First-principles data

r²SCAN run on indium gallium oxide (amorphous, 2 In per 1 Ga), In atom (bonded to 5 O; 3.65 Å from the defect) at interstitial H (charge -1; as a hydroxyl; nearest metals In at 2.8 Å, In at 2.9 Å, Ga at 2.9 Å, In at 3.0 Å and In at 3.1 Å) (remark: such values missed their lab check, which had only other elements; a learned potential made the glass; metals trap two of the electrons, and in HSE06 such forms are almost never as stable as charge +1; includes a lasting rearrangement of the glass) finished: ¹¹⁵In quadrupolar coupling constant C_Q = 259 MHz, electric-field-gradient (EFG) asymmetry η = 0.87
r²SCAN run on indium zinc oxide (amorphous, 1 In per 1 Zn), In atom (bonded to 5 O; 3.34 Å from the defect) at an O vacancy (charge +2; the missing O was bonded to 3 In and 1 Zn; nearest metals Zn at 1.8 Å, In at 2.5 Å, In at 2.7 Å, In at 2.7 Å and Zn at 3.0 Å) (remark: such values missed their lab check, which had only other elements; a learned potential made the glass; includes a lasting rearrangement of the glass) finished: ¹¹⁵In quadrupolar coupling constant C_Q = -99 MHz, electric-field-gradient (EFG) asymmetry η = 0.70
LAK on r²SCAN geometries run on InGaZnO4 in a low-density amorphous state at 5.53 g/cm³, In atom (bonded to 5 O; 3.88 Å from the defect) at an O vacancy with one H 4.3 Å away (charge +1; as H on metal; the missing O was bonded to 3 Ga and 1 Zn; the metals nearest to the vacant site are Ga at 2.1 Å, Zn at 2.2 Å, Ga at 2.4 Å, Ga at 2.5 Å and Ga at 3.1 Å) (remark: such values missed their lab check, which had only other elements; a learned potential made the glass; the structure isn't a minimum in HSE06) finished: ¹¹⁵In quadrupolar coupling constant C_Q = 67 MHz
HSE06 on r²SCAN geometries run on indium zinc oxide (amorphous, 5 In per 1 Zn), In atom (bonded to 5 O; 3.64 Å from the defect) at an O vacancy (charge +2; the missing O was bonded to 4 In; nearest metals In at 2.4 Å, In at 2.4 Å, In at 2.6 Å, In at 2.7 Å and In at 3.6 Å) (remark: such values missed their lab check, which had only other elements; a learned potential made the glass) finished: ¹¹⁵In quadrupolar coupling constant C_Q = -348 MHz
r²SCAN with semicore states run on amorphous In-Ga-Zn-O (In:Ga:Zn = 4:1:1), In atom (bonded to 6 O at 2.11 to 2.29 Å), no defects, quench #6 (remark: such values missed their lab check, which had only other elements; a learned potential made the glass) finished: ¹¹⁵In quadrupolar coupling constant C_Q = 128 MHz
HSE06 on r²SCAN geometries run on amorphous In-Ga-Zn-O (In:Ga:Zn = 3:2:1), In atom (bonded to 6 O; 3.58 Å from the defect) at an O vacancy (charge +2; the missing O was bonded to 1 In, 2 Ga and 1 Zn; nearest metals Zn at 2.4 Å, Ga at 2.5 Å, In at 2.8 Å, Ga at 2.9 Å and Ga at 3.5 Å) (remark: such values missed their lab check, which had only other elements; a learned potential made the glass) finished: ¹¹⁵In quadrupolar coupling constant C_Q = 212 MHz